Simulation summary

According to DD-PBE0 on HSE06 geometries, the Al–W complex (AlZr–WHf) in ordered Hf$_{0.5}$Zr$_{0.5}$O$_2$ (Pc) (polar orthorhombic phase, Hf and Zr in alternate (001) planes, charge -1, spin 1, about C1 symmetry, nucleus: W with 7 O at 2.02 to 2.27 Å, part of the defect and with the most spin) (remark: transition-metal guests' couplings missed their lab check; the orbital term is left out, and may be large; the isotropic part lacks core polarization) has an axial part b of the tungsten-183 hyperfine interaction (A∥ = a$_{iso}$ + 2b) of 8.85 MHz. At the DD-PBE0 on HSE06 geometries level, substitutional W on the Hf site (WHf) in orthorhombic HfO$_2$ (Pca2$_1$) (charge 0, spin 1, about C1 symmetry, nucleus: W with 7 O at 2.04 to 2.25 Å, part of the defect and with the most spin) (remark: transition-metal guests' couplings missed their lab check; the electron may be partly the host's own; the orbital term is left out, and may be large; the isotropic part lacks core polarization) shows an axial part b of the tungsten-183 hyperfine interaction (A∥ = a$_{iso}$ + 2b) of 9.01 MHz.